Simulation summary

## V2Mo2O11 (Cc)
r²SCAN results
net magnetization: 0.00 Bohr magnetons per atom

## Cr3BO6 (Pnma), ion: O, by: vacancy, directions: 1
a search for hops corrected in HSE06 (with a learned potential, which alone relaxed some or all structures) results
remark: here with no correction for the supercell's size
V_O hopping barrier E_mig for the easiest percolating pathway at the HSE06 level: 1.77 eV

## Pt8Hf6C3 (P-3), NSP calculation
r²SCAN results
volume per atom: 15.5 Å^3/atom

## WO3 (P6cc)
r²SCAN results
mass density: 6.73 g/cm3
energy relative to competing phases: 7 meV/atom
E_coh: 6.43 eV per atom
measured: WO3 (P21/c): density 7.27 g/cm³, cohesive energy 2439.8 kJ/mol (standard enthalpy of atomisation at 298 K)

## VTa3P4 (P6_3/mmc)
r²SCAN results
volume per atom: 15.5 Å^3/atom

## beta-Zr2N2S
HSE06 results
net magnetization: 0.00 Bohr magnetons per atom

## SnFe2Sc (I4/mmm), (310)-oriented surface
r²SCAN results
γ_surf: 1.34 J m⁻²

## Sn3Pt2Co (P6_3/mmc), (21-30)-oriented surface
r²SCAN results
γ_surf: 1.19 J m⁻²

## Ti5PdSi12O36 (C2), (310)-oriented surface
r²SCAN results
γ_surf: 1.09 J m⁻²

## Cu16Si7As2Se23 (P1), (001)-oriented surface
r²SCAN results
γ_surf: 0.34 J m⁻²

## double perovskite Ba2LiIO6
r²SCAN results
mass density: 6.08 g/cm3
energy relative to competing phases: -43 meV/atom
E_coh: 4.42 eV per atom

## Hf12N15H (R3)
r²SCANh results
net magnetization: 0.00 Bohr magnetons per atom

## AlGa5Ta2 (P2_1)
HSE06 results
computed bandgap energy: 0.00 eV

## AlP (Pbam)
r²SCAN results
bulk elastic modulus: 85 GPa
measured: AlP (F-43m): bulk modulus 95 GPa

## PtBaAs2 (Cmcm), (061)-oriented surface
r²SCAN results
γ_surf: 0.62 J m⁻²

## GaInTeSe (P-6m2)
HSE06 results
computed bandgap energy: 1.26 eV

## TlCo3O6 (Cmcm)
r²SCAN results
computed Eg (direct): 0.38 eV

## SrB2O4 (Pbcn)
HSE06 results
computed Eg (direct): 6.84 eV
mass density: 3.30 g/cm3
energy relative to competing phases: 7 meV/atom

## In2Se5 (C2)
HSE06 results
computed bandgap energy: 1.85 eV

## AlCsAs2SeS4 (P1), substitutional Ge impurity at the As site
the study of a defect (r²SCAN, against HSE06's band edges, with one trapped carrier's self-interaction removed) results
dopant E_form (mid-gap Fermi level): 0.92 eV

## BeCuAgSiTe4 (I-4), (101)-oriented surface
r²SCAN+rVV10 results
γ_surf: 0.52 J m⁻²

## zinc-blende ZnS (F-43m), P on S's site
the study of a defect (r²SCAN+rVV10, against HSE06's band edges, with one trapped carrier's self-interaction removed) results
defect formation energy at mid-gap under the most favorable growth conditions: 0.61 eV

## Mg3Ag2Li3Na4Te8 (P1), neutral Na vacancy, Na-rich limit
r²SCAN results
defect formation energy: 2.24 eV

## MoIn23As7Te24Se (Cm)
r²SCAN+rVV10 results
formation energy per atom: -0.35 eV per atom